Computed values

r2SCAN meta-GGA gives Li7Nb12O24 (space group #2) a μ_0M_s of 0.057 T and a degree of spin polarisation at the Fermi energy of -27 %.